unsupported 5-cation-layer (011) slab cleaved from ferroelectric o-HfO₂ (Pca21), polar axis c, bare; PBEsol on r²SCAN+rVV10 geometries (remark: not checked against measurements; it may have no barrier to the lower form; only metastable); vacuum level at the polarization's positive face minus that at its negative face -1.41 eV